r2SCAN+rVV10 predicts that an unsupported 6-cation-layer (100) slab cleaved from ferroelectric o-Hf0.5Zr0.5O2 (Pca21) (polar axis c, Hf and Zr in alternate planes, with 2 NH3 taken up on each face per 26 Å² cell) (remark: not checked against measurements) has an average bond length of 4-fold coordinated O at the positive polar surface of 2.25 angstrom and an avg. Bader charge of O (CN = 4, +P surface) of -1.35 e. r2SCAN+rVV10 gives an unsupported 6-cation-layer (001) slab cleaved from ferroelectric o-HfO2 (Pca21) (polar axis c, with 1 × (F⁻ added on the positive face and H⁺ added on the negative face) per 26 Å² cell) (remark: not checked against measurements) an average bond length of 4-fold coordinated O at the positive polar surface of 2.18 angstrom and an avg. Bader charge of O (CN = 4, +P surface) of -1.34 e. r2SCAN+rVV10 predicts that a slab model of the monoclinic ZrO2 (111) surface (P21/c, free-standing, 5 cation layers) (with 2 × (O replaced by 2 F) on each face per 49 Å² cell) (remark: not checked against measurements) has an average metal–oxygen bond distance for surface O bonded to 4 cations of 2.20 angstrom and an average Bader charge of 4-fold coordinated surface O of -1.35 e.